1. rutile SnO₂, V(O), spin magnetic moments of 0 and 1 μB in charge states +2 and +1, respectively: HSE (remark: such barriers missed their lab check, and real ones can be far lower) classical capture barrier from the configuration-coordinate curves (hole capture at charge +1) 0.56 eV
2. monoclinic ZrO2 (P21/c), Bi on Zr's site, net spin 0 μB at charge +1 and 1 μB at charge 0: DD-r2SCAN (remark: one charge is never the lowest (negative U); the host also self-traps holes; such barriers missed their lab check, and real ones can be far lower) classical capture barrier from the configuration-coordinate curves (hole capture at charge 0) 0.59 eV, Marcus capture barrier (hole capture at charge 0) 0.41 eV